Computed values

compound; symmetry; method; mean atomic volume [Å3/atom]
WAs; P4/nmm; PBE; 16.0